Computed values

Compound  Space group  System  Theory  Remark  Result
Mn2Pd2PtCu2  C2/m  -  r2SCAN + spin-orbit coupling  -  MCA constant 0.97 MJ/m³; magnetocrystalline anisotropy energy 0.29 meV per magnetic atom
Ti2Fe12P7  P-6  -  r²SCAN  -  maximum sphere-projected spin moment 2.38 μB
La₆P₂S₃Si  C2/m, #12  -  r2SCAN+rVV10  -  interband imaginary permittivity ε″ at 3 eV 6.9; interband imaginary permittivity ε″ at 5 eV 6.9
Cs₃LiO₇P₂  C222₁, #20  -  r²SCAN  -  average partial charge on cesium by Bader partitioning 0.88 e; average partial charge on lithium by Bader partitioning 0.91 e; average partial charge on phosphorus by Bader partitioning 3.84 e; average partial charge on oxygen by Bader partitioning -1.61 e
Co₆Ge₆Ti  P6/mmm, #191  -  r²SCAN  -  average partial charge on titanium by Bader partitioning 1.41 e; average partial charge on cobalt by Bader partitioning -0.19 e; average partial charge on germanium by Bader partitioning -0.05 e
F₆TiV  Fm3̄m, #225  -  r2SCAN+U  -  valence band edge splitting ΔE_v between spin channels 4.72 eV; E_CBM(opposite spin) − E_CBM 0.45 eV
Zr3RuCu  Cmcm  -  r²SCAN  -  width of the photon-energy range with hyperbolic dispersion 0.00 eV; mean interband ε″ (800–2500 nm) 52
Mg3Pd7As4  C2/m  -  r²SCAN  -  unscreened Drude ħω_p 3.37 eV; minimum unscreened plasma energy over polarizations 2.23 eV; energy of the lowest-lying plasmon 15.54 eV; −ε_1/ε_2 at 633 nm 0.21; solar absorptance α_s (opaque) 44 %; T_vis of a 10 nm film 30 %
Tl2U3O8(IO3)4  P-1  -  r²SCAN  -  r2SCAN gap without SOC 2.16 eV
In₃Pt₅  Cmmm, #65  -  r²SCAN  -  N(E_F) including spin-orbit coupling 0.33 per eV per atom
Pt₂Sc₇Te₂  Imm2, #44  -  r²SCAN  -  magnetic moment 0.07 μB/atom
Ba₂N₂O₁₁Ti₆  Cm, #8  -  r²SCAN  -  G 73.9 GPa; Young's modulus E 189 GPa; Poisson's ratio σ 0.28; mass per unit volume 4.71 g/cm3; bulk modulus 140 GPa; universal anisotropy index (5G_V/G_R + K_V/K_R − 6) 0.49
CaGeO₆Pt  P3̄1c, #163  -  r²SCAN  -  maximum sphere-projected spin moment 0.48 μB
Ta2NbW  P4/mmm  -  r²SCAN  -  (ρλ)_max (worst transport axis) 5.93 ×10⁻¹⁶ Ω m²
Ac₂NpS₆Tl₂  C2/m, #12  -  HSE  -  computed E_gap 2.29 eV
ClOPa  R3̄m, #166  -  r2SCAN+rVV10  -  average QTAIM atomic volume of Pa 20.3 Å3; average QTAIM atomic volume of O 11.4 Å3; average QTAIM atomic volume of Cl 29.9 Å3
Cs₆Fe₂O₅  C2/m, #12  -  r2SCAN+U+rVV10  -  number of electrons in occupied 5p states per Cs atom 5.9; centre of gravity of the occupied Cs 5p states with respect to the top of the valence band -8.83 eV; number of electrons in occupied 3d states per Fe atom 6.1; centre of gravity of the occupied Fe 3d states with respect to the top of the valence band -3.13 eV; number of electrons in occupied 2p states per O atom 5.3; centre of gravity of the occupied O 2p states with respect to the top of the valence band -1.89 eV
La2Au4AlGe3  P-4m2  -  r²SCAN  -  N(E_F) including spin-orbit coupling 0.33 per eV per atom
Ag₂Se₄TbY  Cmm2, #35  -  HSE  4f levels left out  computed E_gap 1.82 eV
Y4Pd3Ga  Pmm2  -  r²SCAN  -  450 nm reflectance 44 %; 550 nm reflectance 54 %; 633 nm reflectance 54 %; 650 nm reflectance 55 %
F₈LiNaY₂  Cmcm, #63  -  r²SCAN  -  conduction-band effective mass along c 0.62 mₑ; m_e* along b 0.68 mₑ; electron effective mass along a 0.73 mₑ
Ca2CdSb2  Pnma  121Sb Mössbauer spectrum  r2SCAN+rVV10  -  mean IS (vs. InSb) 1.03 mm/s
BiNiO₆Pa  P312, #149  -  r2SCAN+U  -  modulus of the nickel nuclear quadrupole coupling e²Qq/h 0.675 MHz; highest pure quadrupole resonance frequency of nickel 0.337 MHz; V_zz at the O nucleus 8.36 ×10²¹ V/m²; EFG asymmetry (O) 0.79; modulus of the oxygen nuclear quadrupole coupling e²Qq/h 5.18 MHz; highest pure quadrupole resonance frequency of oxygen 1.42 MHz
Ga₂IrPdSr  I4̄m2, #119  -  r²SCAN  -  V_zz at the Sr nucleus -6.82 ×10²¹ V/m²; EFG asymmetry (Sr) 0.00; modulus of the strontium nuclear quadrupole coupling e²Qq/h 50.3 MHz; highest pure quadrupole resonance frequency of strontium 8.38 MHz; V_zz at the Pd nucleus 4.41 ×10²¹ V/m²; EFG asymmetry (Pd) 0.00